h-BN, Be_B–B_N center, at the measured lattice, charge 0, spin 1/2, about Cs symmetry, nucleus: N with 3 B at 1.44 to 1.45 Å, 3.33 Å from the atom with the most spin, mean of 2 alike
functional: r2SCAN on HSE06 geometries
remark: in a test radical the isotropic part was over 25% off the all-electron value
isotropic ¹⁴N hfcc: 2.93 MHz
nitrogen-14 anisotropic hyperfine parameter (A∥ − a)/2: 0.90 MHz

4H-CSi (#186), Si vacancy defect complexed with substitutional vanadium on the Si site, 4H polytype, charge -1, spin 1, on the hexagonal site of Si and the quasi-cubic site of Si, about Cs symmetry, nucleus: Si with 4 C at 1.83 to 1.91 Å, 3.68 Å from the atom with the most spin, mean of 2 alike
functional: hybrid DFT (HSE06)
atomic spin population (Voronoi partitioning): 0.007 electrons
N_s↑ − N_s↓ in the atom's PAW sphere: -0.003 electrons
net p-electron spin within the atom's projector augmented-wave sphere: -0.004 electrons
N_d↑ − N_d↓ in the atom's PAW sphere: 0.009 electrons

pristine Cu2O (111) facet, surface Cu atom (bonded to 2 O, and to Cl of the adsorbate; 0.5 Å below the adsorbate-free surface's top heavy atom) beside reacted Si2Cl6 (split into Cl4Si2 (on Cu and O) and 2 × Cl (on Cu)), θ = 0.81 nm⁻²
functional: HSE06 ΔSCF on r2SCAN+rVV10 geometries
remark: its lab check passed, but had no case like this; another termination may be more stable; the surface is metastable, as it has a lower form; other products may be lower; less sure, as electrons probably drifted into a level that the hole pulls down; less sure for a transition metal in a compound
Cu 2p3/2 relative binding energy (substrate line set to zero): -0.58 eV

a-InGaZnO (In:Ga:Zn = 3:1:2), metal atom (of those within 4 Å) whose 1s level changes most at interstitial H (charge +1)
functional: HSE06 ΔSCF on r2SCAN geometries
remark: not checked against measurements; a learned potential made the glass; without the cell's charged background, about 0.2 eV higher per unit of positive charge; some sites aren't minima in HSE06; some sites include a lasting rearrangement of the glass
ΔE_B(Ga 2p) relative to the Ga average in the defect-free film (mean of 7 sites where the atom is Ga): -0.01 eV
lower end of the range of Ga 2p binding-energy shifts ΔE_b at 7 Ga sites (zero at the Ga mean of the film without defects): -0.50 eV
Ga 2p core-level binding energy shift relative to the Ga average in the defect-free film (maximum over 7 sites where the atom is Ga): 0.58 eV
avg. ΔBE(Ga 2p) (4 sites bonded to 4 O, vs. mean Ga BE of the defect-free film): 0.02 eV
avg. ΔBE(Ga 2p) (3 sites bonded to 5 O, vs. mean Ga BE of the defect-free film): -0.05 eV
ΔE_B(In 3d) relative to the In average in the defect-free film (mean of 11 sites where the atom is In): 0.15 eV

intermediate formed when TaHBr4 undergoes gas-phase ligand exchange with BH3 to yield TaH2Br3 and BH2Br, singlet state, after bond formation but before bond cleavage
functional: ωB97X-D3(BJ)
Ta-Br internuclear distance for the bond broken in going from reactants to products: 2.70 Å
Mayer bond order (MBO) of the Ta–Br bond cleaved during the reaction: 0.51
B-H internuclear distance for the bond broken in going from reactants to products: 1.27 Å
Mayer bond order (MBO) of the B–H bond cleaved during the reaction: 0.60
r(Ta–H) for the bond made in the reaction: 1.97 Å
tantalum-hydrogen bond order from Mayer analysis for the bond that the reaction forms: 0.33

wurtzite GaN, Vac_N–Be_Ga center, charge +2, atom: N with 1 Be at 1.69 Å and 3 Ga at 1.95 to 1.98 Å, 1.7 Å from the defect
functional: HSE06 ΔSCF on r2SCAN geometries
remark: such values missed their lab check
N 1s core-level shift (CLS) referenced to the ideal bulk crystal: 0.44 eV

Zn on Hf's site near the interface of amorphous HfO2 on amorphous InGaZnO4, 2.6 Å into the amorphous HfO2 from interface 2, at a site bonded to 6 O
functional: hybrid DFT (HSE06)
remark: one site in one model; a metastable level; includes a wider rearrangement of the stack; this method missed its lab check; includes rebonding
offset ΔQ of the potential energy minima in the configuration coordinate diagram, 0/-1: 17.5 amu^½ Å

Ru(0001) surface with a monolayer of hydrogen adsorbed at fcc hollow sites, F atom (bonded to Si; one of 2 alike) of intact adsorbed SiF2, θ = 0.99 nm⁻²
functional: r2SCAN on r2SCAN+rVV10 geometries
remark: a bond of the surface opens
Bader charge on F in the ground state: -0.84 e
final-state Bader charge of F, including the core-hole charge: -0.05 e
Bader electrons gained by the adsorbate upon core-hole creation (overestimates the charge transfer): 0.69
highest minus lowest initial-state F 1s core-level shift (CLS) among like atoms: 0.15 eV

N2OSi2 (#36), Vac_N–C_N center, lowest-energy state along the hop path
functional: DD-r2SCAN
remark: a rival form or path lies close; not checked against measurements
defect relaxation volume for q = 0: 1.6 Å^3

a single Ni adatom at a B step (with a triangular microfacet) of Hf(0001)
functional: transition-state theory on RPBE with PBEsol's prefactor
remark: the same calculation in r2SCAN+rVV10 missed its lab check on barriers; the program warned about an electronic state
Γ_edge per path for hops along the step foot at 25 °C: 1.4e+10 s⁻¹
Γ_edge per path for hops along the step foot at 100 °C: 3.7e+10 s⁻¹

GaAs (111)A (clean, 2x2 reconstruction), reaction H2O(g) → OH* + H* (dissociative adsorption; OH goes to the Ga atom and H to the As atom) at two bonded surface atoms (bare Ga and bare As), surface supercell of 1.66 nm²
functional: RPBE//r2SCAN+rVV10
remark: not checked against measurements
E_ads before reaction (negative = bound): -0.09 eV
E_rxn (product vs. separated reactants): 0.27 eV

gaseous Si(OMe)3(Me-amd), name: (N,N'-dimethylacetamidinato)trimethoxysilane
functional: binary-encounter-Bethe (BEB) theory on G0W0 levels//ωB97X-D3(BJ)
remark: this method missed its lab check
peak electron-impact total ionization cross section (TICS): 33.2 Å²